Task: estimate the DFT (r2SCAN) result for Hf2SnGeO8 [Immm, #71].
Answer: hole mass (harmonic mean over directions) 1.694 m_e, shear modulus (Hill average) 108.5 GPa, Young's modulus (Hill average) 280.3 GPa, highest zone-centre vibration of the computed cell 802.4 cm⁻¹, energy of mixing from HfGeO4 and HfSnO4 in the Cmmm structure 4.712 meV/atom and Poisson's ratio (Hill average) 0.291

Q: What does DFT-PBE give for Bi substituting for Se (next to 2 Ta and 1 Zr) in a sheet of HfZrTaSe6 (1 in 18) (remark: doubtful)?
A: The work function is 4.80 eV.

Task: estimate the DFT-PBEsol result for a neutral K vacancy (4-fold site) in K3TaO8 [I-42m] (24-atom cell, from the pure elements).
Answer: formation energy 4.03 eV

Q: What does DFT-PBEsol give for a substitutional gold atom (Au_Co) in α-Co [P6_3/mmc, #194] (4.17% Au-doped)?
A: The density of states within about 0.4 eV of the Fermi level is 0.964 states/eV per atom, the spin polarisation near the Fermi level is -51.93 %, the net spin moment of the cell is 36.41 μB and the largest spin moment on one atom is 1.601 μB.

Q: What does DFT (r2SCAN) give for a (11-20) slab of HgSiN2 [P3m1, #156] (film thickness 7.8 Å) (remark: doubtful: the cells may differ in a second way, such as a distortion that only some of them made, so their differences needn't come from the stated change)?
A: The calculated band gap is 0.69 eV.

Task: estimate the HSE06@PBE result for tin-site germanium (Ge_Sn) in SnSi3C4 [R3m, #160] (site fraction 1/4).
Answer: calculated widest gap near the Fermi level 1.516 eV and calculated gap between filled and empty levels 1.516 eV

Q: What does DFT-PBEsol give for a (100) slab of rutile CrO2 (film thickness 4.4 Å)?
A: The work function is 5.78 eV.

In experiments on undoped WO3 (monoclinic, P21/c), the band gap is 2.8 eV.
Q: What does DFT-PBEsol give for tungsten-site niobium (Nb_W) in WO3 [Im-3, #204] (25% Nb-doped)?
A: The calculated widest gap near the Fermi level is 0.960 eV and the calculated gap between filled and empty levels is 0.000 eV.

Task: estimate the PET-OMat-S (machine-learned potential) result for a neutral Mo vacancy in a sheet of MoS2 (under -2.4% of biaxial strain in its plane, 36-atom cell, S-rich).
Answer: formation energy 3.74 eV

Q: What does DFT (r2SCAN) give for a neutral vacancy on the phosphorus sublattice (V_P) (site 2 of 5) in Al6P5As [P3m1, #156] (36 atoms per supercell) (remark: doubtful)?
A: The net spin moment of the cell is 1 μB.

Task: estimate the MACE-MPA-0 (machine-learned potential) result for Mg3CdO4 [Pm-3m, #221].
Answer: volume 11.0 Å³/atom

Task: estimate the DFT (LDA) result for Bi substituting for Sn in SnSi4C5 [P3m1] (1 in 4).
Answer: calculated gap between filled and empty levels 0.000 eV